According to PBEsol, the Os vacancy defect on the CsCl-type OsSi(110) surface terminated by both Os and Si atoms (without surface reconstruction) (remark: the same calculation in r2SCAN missed its lab check on pure metals' adatoms; this ideal face wouldn't be stable in equilibrium) has a hopping barrier along [001] of 2.20 eV, an Arrhenius activation energy for diffusion (formation + migration) in direction [001], stoichiometric material at 300 °C of 2.49 eV, a migration energy perpendicular to [001] of 3.36 eV and a Q⊥ (E_f + Em) for diffusion perpendicular to [001], stoichiometric crystal at 300 °C of 3.65 eV.
According to PBEsol, V_ZrV_Si in Zr2Si (dizirconium silicide) in I4/mcm, tetragonal (remark: the same calculation in r2SCAN missed its lab check on diffusion in compounds; its lowest form is 2 × Si vacancy plus Si on Zr's site; a lower path may exist) has an in-plane migration energy Em (⊥ c) of 1.59 eV, a Q⊥c (formation plus migration), stoichiometric crystal at 300 °C of 7.14 eV and an activation energy for basal migration, measured from the lowest-lying metastable configuration on the path of 1.36 eV.